First-principles data

Q: What does r²SCAN give for Be$_{3}$Ta in No. 166?
A: The nearest neighbours (Be–Be) is 2.14 Å and the nearest neighbours (Ta–Be) is 2.58 Å.

Q: What does r²SCAN give for Ag$_{2}$AuBaMg in No. 44?
A: The bulk modulus is 51 GPa.

Task: estimate the r²SCAN result for CaIn$_{4}$La in No. 216.
Answer: plasma frequency 3.88 eV, rms Fermi velocity 4.63 ×10⁵ m/s and resistivity times mean free path 18.9 ×10⁻¹⁶ Ω m²

Task: estimate the r²SCAN result for TaMn2Al5 in I4/mmm.
Answer: electrons per atom (filled shells, Ta 5d) 4.5, band centre from the Fermi level (filled shells, Ta 5d) -2.75 eV, electrons per atom (filled shells, Mn 3d) 5.9, band centre from the Fermi level (filled shells, Mn 3d) -2.39 eV, electrons per atom (filled shells, Al 3p) 2.2 and band centre from the Fermi level (filled shells, Al 3p) -4.24 eV